DFT results

reaction Al(Me-amd)(CH3)2* → Al(Me-amd)(CH3)* + CH3* on Ru(0001), Me-amd: N,N'-dimethylacetamidinate by harmonic transition-state theory on r2SCAN+rVV10//rev-vdW-DF2 (remark: the same calculation in rev-vdW-DF2 missed its lab check on barriers; a bond is so stretched that an adsorbate may be little more than its pieces) => log10 of the forward rate constant in s⁻¹ at 200 °C 11.4, log10 of the forward rate constant in s⁻¹ at 300 °C 11.6, log10 of the forward rate constant in s⁻¹ at 400 °C 11.8
CH2CCCCH + O → CHCCCCH + OH reaction with all species adsorbed on Mo(110) by harmonic transition-state theory on r2SCAN+rVV10//rev-vdW-DF2 (remark: the same calculation in rev-vdW-DF2 missed its lab check on barriers) => log10 k_fwd (s⁻¹ per site, unit coverages) at 200 °C -1.0, log10 k_fwd (s⁻¹ per site, unit coverages) at 300 °C 1.4, log10 k_fwd (s⁻¹ per site, unit coverages) at 400 °C 3.1, log10 kb (s⁻¹ per site, unit coverages) at 300 °C 6.3